First-principles data

HSE06 run on cubic GaAs, (Se_As–v_Ga) defect complex, charge 0, spin 1, about Cs symmetry, nucleus: As with 3 Ga at 2.44 to 2.46 Å, with the most spin, mean of 2 alike (remark: the ground state is unsure; the isotropic part lacks core polarization; in a test radical the isotropic part was over 25% off the all-electron value) finished: smallest-magnitude principal value of the ⁷⁵As hyperfine tensor = 108 MHz, intermediate-magnitude principal value of the ⁷⁵As hyperfine tensor = 112 MHz, ⁷⁵As hyperfine principal component Azz (largest in magnitude) = 339 MHz